r²SCAN+SOC run on rhombohedral ordered MoS1.75Te0.25 (R3m) finished: formation energy = -0.7 eV per atom
r²SCAN+SOC run on tetragonal MoRuRhSi (I4/mmm) finished: volume = 13 Å³ per atom
HSE06 run on tetragonal ordered TaIn0.5Al0.5 (I-4m2) finished: density of states within about 0.2 eV of the Fermi level = 0.457 states/eV per atom, mean Fermi velocity = 5.284 10⁵ m/s
LDA run on TaNbW8Mo2 (P-1) finished: density of states within about 0.4 eV of the Fermi level = 0.435 states/eV per atom
r²SCAN+rVV10 run on orthorhombic Pb2SrS3 (Immm) finished: volume = 27 Å³ per atom
evGW0@r²SCAN run on orthorhombic Cs2PdSe2 (Immm) finished: computed band gap = 2.4 eV
r²SCAN run on monoclinic WInO4 (P2_1/c) finished: lattice constant a = 5.714 Å, lattice constant b = 4.757 Å, lattice constant c = 5.697 Å, density = 8.320 g/cm³, mean distance to the nearest neighbour = 1.971 Å, β of the conventional cell = 110.8 °
HSE06 run on orthorhombic LiTaO3 (Cmmm) finished: computed smallest direct gap = 4.431 eV [expt.: LiTaO3 (R3c): smallest direct gap 4.9 eV (298 K)]